Calculated properties

We ran r²SCAN with spin–orbit coupling on n-type conduction in tetragonal GaMoO4F (P4/nmm) and found that its peak τ-scaled power factor σS²/τ at 300 K is 12 ×10¹⁰ W/(m K² s), its peak τ-scaled power factor σS²/τ at 600 K is 25 ×10¹⁰ W/(m K² s) and its peak τ-scaled power factor σS²/τ at 900 K is 35 ×10¹⁰ W/(m K² s).
We ran HSE06 with spin–orbit coupling on holes in YZrF7 (P21) (remark: The holes are so heavy that they may hop rather than move in bands, which the calculation assumes) and found that its peak τ-scaled power factor σS²/τ at 300 K is 3.5 ×10¹⁰ W/(m K² s), its peak τ-scaled power factor σS²/τ at 600 K is 3.3 ×10¹⁰ W/(m K² s) and its peak τ-scaled power factor σS²/τ at 900 K is 3.9 ×10¹⁰ W/(m K² s).
When p-type transport in hexagonal ZnO (P63mc) is calculated with HSE06 with spin–orbit coupling, the peak τ-scaled power factor σS²/τ at 300 K is 14 ×10¹⁰ W/(m K² s), the peak τ-scaled power factor σS²/τ at 600 K is 36 ×10¹⁰ W/(m K² s) and the peak τ-scaled power factor σS²/τ at 900 K is 56 ×10¹⁰ W/(m K² s).
We ran r²SCAN with spin–orbit coupling on holes in monoclinic Cu2GeS3 (Cc) (remark: The undoped crystal's own electrons and holes change the coefficient by 10 μV/K or more up to 10¹⁹ per cm³ at 600 K and up to 10¹⁹ at 900 K, and the second set's often at heavier doping and lower temperature too. Those values, of which some even have their sign reversed, hang on the gap, and on giving electrons and holes the same relaxation time. r2SCAN usually makes a gap too narrow. HSE06 gives these bands a gap of 1.20 eV) and found that its (PF/τ)_max (300 K, abs(S) ≥ 100 μV/K) is 16 ×10¹⁰ W/(m K² s).